{"formula": "[AlMe2Cl]2 adsorbed on hydroxylated α-Al2O3(0001), with 15.3 bridging OH per nm²", "case": "coverage 0.73 per nm², intact", "xc": "ωB97M-V//r2SCAN+rVV10", "remark": "not checked against measurements; partly dissociated, with a bond stretched by over 18%", "adsorption energy E_ads (negative = exothermic) [eV]": -1.67}
{"formula": "SiMe4 adsorbed on amorphous SiO2 with 4.1 Si-CH3 per nm²", "case": "coverage 0.69 per nm², intact", "xc": "ωB97M-V//r2SCAN+rVV10", "remark": "not checked against measurements; one small patch, and a learned potential made the glass", "adsorption energy E_ads (negative = exothermic) [eV]": -0.42}
{"formula": "C2H2 on the 2×1 reconstructed Si(100) surface terminated by one H per dimer atom", "case": "coverage 0.85 per nm², intact", "xc": "ωB97M-V//r2SCAN+rVV10", "remark": "not checked against measurements; at best metastable, as a reacted form is lower in r2SCAN+rVV10", "adsorption energy E_ads (negative = exothermic) [eV]": -0.16}
{"formula": "(2,4-dimethylpentadienyl)(ethylcyclopentadienyl)ruthenium adsorbed on amorphous HfO2 with 6.7 OH per nm²", "case": "coverage 0.84 per nm², intact", "xc": "HSE06-D3//r2SCAN+rVV10", "remark": "not checked against measurements; one small patch, and a learned potential made the glass", "adsorption energy E_ads (negative = exothermic) [eV]": -1.64}
{"formula": "H2 on EtCp-precovered Ru(10-15) (2.4 EtCp/nm²)", "case": "1.69 nm² cell", "xc": "optB88-vdW//rev-vdW-DF2", "remark": "the same calculation in rev-vdW-DF2 missed its lab check on clean surfaces; it may split as it lands", "E_ads (negative if bound) [eV]": -0.21}